First-principles data

ordered Ta₀.₅Nb₀.₅P (Imm2), tungsten at the tantalum position, substitution level 1/9
functional: GGA-PBEsol
calculated gap between filled and empty levels: 0.000 eV

Cu₂ZnSnS₂Se₂ (Fmm2), neutral sulfur self-interstitial, 32 atoms/cell
functional: r2SCAN+rVV10
calculated gap between filled and empty levels: 0.167 eV

α-germanium(II) telluride (R3m), gold at the germanium position, 1-in-16 doping, with -1.5% equibiaxial strain parallel to (0001)
functional: DFT-LDA
calculated gap between filled and empty levels: 0.000 eV

Ge5Si7 (P3m1), neutral Ge vacancy (site 1 of 5), 36-atom cell
functional: GGA-PBEsol
remark: doubtful: the moment doesn't fit the electron count, so bands are partly filled on this k-mesh
calculated gap between filled and empty levels: 0.000 eV

HfZrTi2O8 (Pmm2), N substituting for O (site 4 of 8), 1 in 16
functional: PBE0
calculated gap between filled and empty levels: 2.878 eV
net spin moment of the cell: 1 μB
largest spin moment on one atom: 0.636 μB

MgCdZn₄O₆ (R3), neutral interstitial copper, 24 atoms/cell
functional: PBEsol+D3
calculated gap between filled and empty levels: 0.000 eV

ordered Ga₀.₅Al₀.₅As (P2/m), neutral arsenic antisite on the gallium site, 32 atoms/cell
functional: TPSS
calculated gap between filled and empty levels: 0.000 eV

Cu₂In₂S₃Se (C2)
functional: DFT-LDA
calculated gap between filled and empty levels: 0.000 eV